With PBEsol on r2SCAN geometries, we obtain for dissolved Au in TaSi2 (P6222) (rich limits set by the pure elements or spontaneous vacancies, ignoring other compounds) (remark: the same calculation in r2SCAN missed its lab check; this route is in doubt) an equilibrium activation energy Q for diffusion via Ta vacancies in the Ta-rich limit, measured from its lowest-energy site of 11.44 eV and an equilibrium activation energy Q for diffusion via Ta vacancies in the Si-rich limit, measured from its lowest-energy site of 7.08 eV.
With PBEsol on r2SCAN geometries, we obtain for dissolved Si in TaC (Fm-3m) (rich limits set by the pure elements or spontaneous vacancies, ignoring other compounds) (remark: the same calculation in r2SCAN missed its lab check; this route is in doubt) an equilibrium activation energy Q for diffusion via Ta vacancies in the Ta-rich limit, measured from its lowest-energy site of 7.86 eV and an equilibrium activation energy Q for diffusion via Ta vacancies in the C-rich limit, measured from its lowest-energy site of 7.43 eV.